| Formula | Space group | Theory | Result |
|---|---|---|---|
| CaSn(PO4)2 | C2/m | DFT-HSE06 | theoretical smallest valence-to-conduction band separation at the same k-point 5.68 eV; theoretical band gap including spin-orbit coupling 5.50 eV; theoretical minimum direct band gap with spin-orbit coupling 5.68 eV |
| Gd₂ReC₂ | Pnma, #62 | DFT-r2SCAN | total DOS at the Fermi energy calculated with SOC 0.19 per eV per atom |
| K2Bi(IO3)5 | Aem2 | DFT-HSE06 | theoretical smallest valence-to-conduction band separation at the same k-point 4.32 eV; theoretical band gap including spin-orbit coupling 3.94 eV; theoretical minimum direct band gap with spin-orbit coupling 3.94 eV |
| LiBaAlAs2 | C2/m | DFT-r2SCAN | E_form -1.04 eV per atom |
| WMoSe₂S₂ | P-6m2, #187 | r2SCAN+rVV10 | electron DOS effective mass 2.0 m_e; effective density of states at the conduction band edge at room temperature 6.9e+19 cm⁻³; energy separation to the next conduction band 1.30 eV; hole effective mass mp* 0.81 m_e; density-of-states mass md* for holes 0.87 m_e; valence-band effective DOS at room temperature 2e+19 cm⁻³ |
| Rb2Ca2NpO6 | C2/m | r2SCAN shifted to the HSE06 gap | refractive index along c* at a wavelength of 589 nm 1.74; na(589 nm) 1.82; refractive index at 589 nm for light polarized along b 1.83 |
| CsLu₂F₇ | Cmmm, #65 | DFT-r2SCAN | E_form -4.14 eV per atom |
| ZrNb3O6 | R-3 | DFT-r2SCAN | EFG Vzz (Zr) 5.07 ×10²¹ V/m²; EFG asymmetry (Zr) 0.00; Zr quadrupolar coupling constant CQ (absolute value) 21.6 MHz; highest zero-field quadrupole resonance frequency of the Zr nuclei 6.47 MHz; EFG Vzz (Nb) 5.02 ×10²¹ V/m²; EFG asymmetry (Nb) 0.46 |
| BaMn₂CmO₆ | P4/mmm, #123 | r2SCAN+U | total DOS at the Fermi energy calculated with SOC 0.09 per eV per atom |
| Pd₂ZrTe₄ | Cmcm, #63 | DFT-r2SCAN | orbital-resolved DOS at EF for Pd 4d (eV⁻¹ per Pd atom) 0.18; orbital-resolved DOS at EF for Zr 4d (eV⁻¹ per Zr atom) 0.39; orbital-resolved DOS at EF for Te 5s (eV⁻¹ per Te atom) 0.017; orbital-resolved DOS at EF for Te 5p (eV⁻¹ per Te atom) 0.24 |
| SrIn₂Sn | P2₁/m, #11 | DFT-r2SCAN | theoretical band gap including spin-orbit coupling 0.00 eV |
| C₁₀H₈I₃N₂Sb | P-1, #2 | r2SCAN+rVV10 | bulk modulus K 16 GPa |